{"formula": "F1 K2 Nb1 O3", "sg": "I4mm, tetragonal", "xc": "r2SCAN meta-GGA", "density [g/cm³]": 3.685, "mean distance to the nearest neighbour [Å]": 2.182, "lattice constant a [Å]": 3.957, "lattice constant c [Å]": 13.70, "mean distance from the K site to its 9 nearest neighbours [Å]": 2.829}